Q: What does r²SCAN give for rubidium bismuth molybdate (RbBiMo2O8) [P21/c]?
A: The cell volume per atom is 16 Å3/atom.

Q: What does r²SCAN give for Ta2FeRu5B2 [P4/mbm]?
A: The cell volume per atom is 13 Å3/atom.

Q: What does r²SCAN give for Co3NiB4 [Pm]?
A: The cell volume per atom is 8 Å3/atom.

Task: estimate the r²SCAN result for CsNbV2O8 [P21/m].
Answer: cell volume per atom 17 Å3/atom

Q: What does r²SCAN give for Mg2Rh6C [Fm-3m]?
A: The cell volume per atom is 13 Å3/atom.

Task: estimate the r2SCAN+rVV10 result for Ba2SrBi2 [P-3m1].
Answer: cell volume per atom 44 Å3/atom

Q: What does r2SCAN+rVV10 give for Na2TlPuCl6 [R3]?
A: The cell volume per atom is 28 Å3/atom.

Task: estimate the r²SCAN result for V3C2 [R-3c].
Answer: cell volume per atom 10 Å3/atom